Computed values

Compound, Case, Method, Remark, "dE_f/dε_∥ ((001) biaxial strain, tension positive, charge state +1, EF = E_VBM) [meV/%]", "Rate of change of the formation energy with uniaxial-stress tensile strain along [100], q = +1, Fermi energy at the valence band edge, lowest value over orientations [meV/%]", "Formation energy change per unit tensile strain under [100] uniaxial stress, highest value over orientations, q = +1, EF at the valence band maximum [meV/%]"
alpha-alumina, "Mg_{Al}-Hf_{Al} complex, most stable configuration of each charge state", DD-r²SCAN, the supercell may bias an open shell's anisotropy; not checked against measurements, -370, -135, -126